Computed values

compound	symmetry	system	theory	electron effective mass m* [m0]	experiment
α-B	R-3m	-2.4% biaxial strain in the (10-10) plane, other dimensions held	DFT (PBEsol)	1.21	unstrained B (β-rhombohedral, R-3m): electron mass = 4.5 m_e